DFT results

Compound & Symmetry & Functional & Result & experimental value \\
\hline
HfRh & Cmcm & PET-OMat-S (machine-learned potential) & formation enthalpy -0.86 eV atom⁻¹ & HfRh (phase not stated): formation enthalpy -191.6 kJ/mol, or -0.9929 eV/atom (standard enthalpy, calorimetry at 1400 K, high-temperature mixing calorimetry) \\
BiZn₃Ca₃Sb₂H₃ & R3 & PBEsol+U & hole eff. mass (directional harmonic avg.) 0.154 m0 & - \\
intermetallic WRuPtPd & Pmmm & TM & formation enthalpy -0.04 eV atom⁻¹ & - \\
intermetallic V₂MoCr & Fm3̄m & MACE-MPA-0 (machine-learned potential) & polycrystalline longitudinal sound velocity 6.618 km/s; shear sound speed (polycrystalline) 2.968 km/s; elastic-constant Debye temperature T_D 418.7 K & - \\